r2SCAN+rVV10 predicts that the reaction Ni(CO)4 → Ni(CO)3* + CO (neutral ligand's displacement) on hydroxylated α-Al2O3(0001) with 15.3 bridging OH/nm² (surface cell area 1.37 nm²) has a d_Ni-O (new bond, final state) of 2.12 Å.